bilayer of GaSe-type Ga2SeTe (Se-Ga-Ga-Te from the bottom) on SnSe2 in AbC AbbA stacking, sites labeled bottom to top, uppercase for anions and lowercase for cations, strained to the same lattice parameter | rev-vdW-DF2 with spin-orbit coupling (remark: not checked against measurements; rough, as the gap is nearly or fully closed) | VB edge position at Γ relative to E_vac on the upper side: -4.805 eV | share of the VBM partial charge density in layer 1 from the bottom: 0.00 % | share of the VBM partial charge density in layer 2 from the bottom: 100 % | energy of the conduction band bottom at M with the top-side vacuum level set to zero: -4.864 eV | layer 1 contribution to the CBM (layers counted from the bottom): 93 % | layer 2 contribution to the CBM (layers counted from the bottom): 7 %
bilayer of GaSe-type GaInS2 (S-Ga-In-S from the bottom) on ZrS2 in AbC BaaB stacking, sites labeled bottom to top, uppercase for anions and lowercase for cations, strained to the same lattice parameter | DFT-LDA (remark: not checked against measurements) | valence band maximum with respect to the top-surface vacuum level: -6.674 eV | conduction band minimum relative to the top vacuum level: -5.976 eV
antiparallel bilayer of WGe2N4 in AbBcBbA BaAcAaB stacking, sites labeled bottom to top, uppercase for anions and lowercase for cations | DFT-LDA (remark: not checked against measurements) | valence band maximum with respect to the top-surface vacuum level: -5.386 eV | conduction band minimum relative to the top vacuum level: -4.217 eV
a bilayer of GaSe-type In2SeTe (Se-In-In-Te from the bottom) on GaSe-type In2SeTe (Te-In-In-Se from the bottom) in AbbA CbbC stacking, sites lettered from the bottom, anions in capitals | rev-vdW-DF2 (remark: not checked against measurements) | valence band maximum with respect to the top-surface vacuum level: -5.344 eV | conduction band minimum relative to the top vacuum level: -4.650 eV